crystal & symmetry & system & functional & remark & formation energy [eV] \\
\hline
H4NF & P63mc & neutral H vacancy (site 1 of 2), 36-atom cell, from the pure elements & SevenNet-0 (machine-learned potential) & - & 3.0 \\
MgZnAl$_{4}$O$_{8}$ & F$\bar{4}$3m & neutral oxygen vacancy (next to 3 Al and 1 Zn), relative to the pure elements, supercell of 28 atoms & MACE-MPA-0 (machine-learned potential) & - & 6.6 \\
PbSi$_{5}$C$_{6}$ & Pm & neutral silicon vacancy (site 3 of 5), relative to the pure elements, supercell of 24 atoms & GGA-PBEsol & doubtful: the cell, or its vacuum, may be too small for this result & 5.9 \\
boron nitride & Cmc2$_{1}$ & neutral boron self-interstitial, 32-atom supercell at +1% equibiaxial strain parallel to (11$\bar{2}$0), N-rich growth conditions & rSCAN & doubtful: it includes the strain energy of another functional's geometry & 14.1 \\
TiW & Pm$\bar{3}$m & neutral tungsten vacancy, 32-atom supercell, W-rich conditions & GGA-PBE & - & 1.6 \\
NiCuAl & P3m1 & neutral nickel-on-copper antisite, relative to the pure elements, supercell of 27 atoms & GGA-PBEsol & - & -0.3 \\
WN & P3m1 & neutral N vacancy, 36-atom cell, N-rich & GGA-PBEsol & - & 1.7 \\
Hf$_{6}$O & P$\bar{3}$1c & neutral oxygen vacancy, 42-atom supercell, Hf-rich conditions & PET-OMat-S (machine-learned potential) & - & 0.0 \\
wurtzite AlN & P63mc & neutral N vacancy, 36-atom cell, Al-rich & GGA-PBE & - & 3.1 \\
platinum(IV) sulfide & - & neutral sulfur-on-platinum antisite in a sheet, 36-atom supercell, Pt-rich conditions & MACE-MPA-0 (machine-learned potential) & - & 2.5 \\
ε-indium monoselenide & - & neutral indium vacancy (site 2 of 2), 32-atom supercell, Se-rich conditions & LDA & doubtful: it includes the strain energy of another functional's geometry & 1.6 \\
ZrTi$_{3}$N$_{4}$ & Pm$\bar{3}$m & neutral zirconium vacancy, relative to the pure elements, supercell of 32 atoms & GGA-PBEsol & - & 4.1 \\
CsRbI$_{2}$ & R$\bar{3}$m & neutral iodine vacancy, relative to the pure elements, supercell of 28 atoms & SevenNet-0 (machine-learned potential) & - & 1.7 \\
WSiC2 & P3m1 & neutral C-on-W antisite (site 2 of 2), 32-atom cell, from the pure elements & GGA-PBE & - & 2.0 \\
In$_{3}$Ga$_{2}$As$_{5}$ & Cm & neutral gallium-on-indium antisite (site 3 of 3), relative to the pure elements, supercell of 30 atoms & vdW-DF-cx & doubtful: it includes the strain energy of another functional's geometry & -0.2 \\
Mg2GeO4 & Fd-3m & neutral O vacancy, 28-atom cell, from the pure elements & r²SCAN & - & 5.0 \\
molybdenum mononitride & P31c & neutral molybdenum vacancy (site 2 of 2), 48-atom supercell, N-rich conditions & LDA & - & -0.1 \\
GeSb$_{2}$STe$_{3}$ & - & neutral antimony vacancy (site 2 of 2) in a sheet, relative to the pure elements, supercell of 28 atoms & GGA-PBEsol & - & 1.8 \\
HfFeGe & P31m & neutral germanium vacancy (next to 3 Fe and 6 Hf), relative to the pure elements, supercell of 27 atoms & r²SCAN & doubtful: it includes the strain energy of another functional's geometry & 1.4 \\
A15 Nb$_{3}$Pb & Pm$\bar{3}$n & neutral hydrogen interstitial defect, 32-atom supercell, Pb-rich conditions & PET-OMat-S (machine-learned potential) & - & -0.1 \\
TiNbCN & P$\bar{6}$m2 & neutral niobium vacancy (next to 5 C), relative to the pure elements, supercell of 36 atoms & AM05 & doubtful: it includes the strain energy of another functional's geometry & 4.9 \\
Ba$_{2}$HfO$_{4}$ & I4/mmm & neutral barium self-interstitial, relative to the pure elements, supercell of 35 atoms & GGA-PBE & doubtful & 5.8 \\
lead metaantimonate & P$\bar{3}$1m & neutral antimony vacancy, relative to the pure elements, supercell of 27 atoms & GGA-PBE & doubtful & 11.7 \\
BSbO$_{4}$ & I$\bar{4}$ & neutral antimony vacancy, relative to the pure elements, supercell of 24 atoms & r²SCAN & - & 10.8 \\